a-InGaZnO<sub>4</sub> (low density, 5.24 g/cc), H atom (neighbours Zn at 1.64 Å (which has 3 O), Zn at 1.78 Å (4 O); nearest O at 2.50 and 2.72 Å) at an O vacancy holding one H (charge 0; as H on metal; the missing O was bonded to 1 Ga and 2 Zn; nearest metals Ga at 1.8 Å, Zn at 1.9 Å, Zn at 2.1 Å, Zn at 2.8 Å and Zn at 3.8 Å) by r2SCAN meta-GGA (remark: a learned potential made the glass; it may ionize in a larger cell; this form is never the stable one in HSE06) => site-projected s spin magnetisation (PAW sphere) 0.026 electrons